First-principles data

| formula | symmetry | system | method | remark | result |
|---|---|---|---|---|---|
| Ru | Fm-3m | - | GGA-PBE | - | DOS within ~0.2 eV of E_F 1.058 states/eV per atom; mean Fermi velocity ⟨v_F⟩ 6.927 10⁵ m/s |
| PbSrRu2O6 | Amm2 | - | WC | - | DOS within ~0.2 eV of E_F 0.580 states/eV per atom |
| C1 Pb1 Si1 Sn1 | P3m1 | under 2 GPa | r2SCAN+rVV10 | doubtful | DOS within ~0.2 eV of E_F 0.285 states/eV per atom |
| C5 V3 W2 | I-4m2 | using the W2Si3C5 cell parameters | LDA | - | DOS within ~0.2 eV of E_F 0.594 states/eV per atom |
| ordered Si0.5Ge0.125Sn0.375 | Cmm2 | (001) in-plane biaxial strain of +1.6%, no out-of-plane cell relaxation | r²SCAN | - | DOS within ~0.2 eV of E_F 0.014 states/eV per atom; strain energy 5.926 meV atom⁻¹; mean biaxial stress (tension positive) 2.328 GPa |
| Hf1 N3 Ti1 W1 | P3m1 | - | PBE+SOC | - | DOS within ~0.2 eV of E_F 0.465 states/eV per atom |
| Mo1 Ti1 | Pmm2 | - | LDA | - | DOS within ~0.2 eV of E_F 1.112 states/eV per atom |
| CaHf2Pb2 | P4/nmm | on the lattice of CaTi2Pb2 | GGA-PBEsol | - | DOS within ~0.2 eV of E_F 0.894 states/eV per atom |
| Mo1 S6 Sn2 | C2/m | +1% [100] uniaxial strain | rev-vdW-DF2 | - | DOS within ~0.2 eV of E_F 0.456 states/eV per atom; spin polarization around the Fermi energy 38.44 %; maximum local spin moment 0.498 μB; strain energy 0.774 meV atom⁻¹; σ_uniaxial (tensile > 0) 1.225 GPa |
| Mo1 Si4 Ti2 Zr1 | C2/m | - | GGA-PBEsol | - | DOS within ~0.2 eV of E_F 0.560 states/eV per atom |
| C2 Si1 W1 | P3m1 | - | r²SCAN | - | DOS within ~0.2 eV of E_F 0.381 states/eV per atom |
| Co1 Hf1 Si1 | F-43m | using the VCoSi cell parameters | WC | - | DOS within ~0.2 eV of E_F 1.662 states/eV per atom; mean Fermi velocity ⟨v_F⟩ 1.731 10⁵ m/s; maximum local spin moment 0.001 μB |